Simulation summary

[PET-OMat-S (machine-learned potential)] HfRu3N4 (space group #221) (remark: without LO-TO splitting): highest optical phonon frequency at Γ = 476 cm-1
[AM05] LiSn2I5 (space group #5), uniaxial [100] strain of +2%: volume = 40.5 Å³/atom
[HSEsol] SnB2TiS6 (space group #148), under biaxial strain of -0.5% in the (0001) plane: theoretical lowest direct band-gap energy E_dir = 0.997 eV, strain energy = 0.369 meV/atom, direction-averaged in-plane stress σ_ip (positive for tension) = -0.588 GPa
[DFT (r2SCAN)] SnGeC (space group #156): formation energy per atom = 1.08 eV atom⁻¹
[PET-MAD-S 1.6 (machine-learned potential)] Mo4ZnInC2 (space group #187): C44 = 88.84 GPa, VRH Poisson's ratio = 0.293, longitudinal wave velocity of the polycrystalline aggregate = 5.673 km s⁻¹, aggregate shear-wave velocity V_S = 3.072 km s⁻¹, Debye temperature from elastic constants = 422.8 K
[PET-MAD-S 1.6 (machine-learned potential)] Pd3Cu2Ge (space group #65), uniaxial [010] strain of -3%, laterally clamped: softest optical mode frequency at q = 0 (negative if unstable) = 97.69 cm-1
[PET-OMat-S (machine-learned potential)] B2Al2NAs3 (space group #5): Debye temperature from elastic constants = 564.9 K
[r2SCAN+D4] Mg3ZnSi2O8 (space group #8) (remark: doubtful): m_h* (harmonic average over directions) = 2.105 m_e